compound & space group & theory & shear modulus G [GPa] & modulus of elasticity in tension [GPa] & lateral contraction ratio ν & crystal density [g/cm3] & bulk modulus [GPa] & elastic anisotropy index Aᵁ \\
\hline
orthorhombic GaIn5Y2 & Pbam & DFT (r2SCAN) & 29.8 & 77.1 & 0.29 & 7.18 & 62.1 & 0.02 \\